First-principles data

| Compound | Symmetry | Theory | Mean atomic volume [Å³ per atom] |
|---|---|---|---|
| HfTa3V4 | P4/mmm, tetragonal | PET-OMat-S (machine-learned potential) | 16.5 |
| Rb2Sn2PBi | P3m1 | SevenNet-l3i5 (machine-learned potential) | 37.1 |